First-principles data

1. Ti2SSe3 (space group P3m1): DFT (LDA) volume per atom 19 Å^3/atom
2. Co5Pd (space group R32): DFT-PBEsol volume per atom 11 Å^3/atom
3. TiCrC2 (space group R-3m), +0.8% biaxial strain in the (11-20) plane: DFT-PBEsol electronic DOS in a window of about ±0.2 eV centered on the Fermi energy 0.478 states/eV per atom, mean Fermi speed 2.840 10⁵ m/s, strain energy per atom 2.120 meV/atom, average in-plane stress (σxx + σyy)/2 (tensile > 0) 5.051 GPa
4. Sn2Si4C5Ge (space group P3m1), +2.4% biaxial strain in the (10-10) plane: DFT-PBEsol electronic DOS in a window of about ±0.4 eV centered on the Fermi energy 0.166 states/eV per atom, strain energy per atom 14.29 meV/atom, average in-plane stress (σxx + σyy)/2 (tensile > 0) 7.122 GPa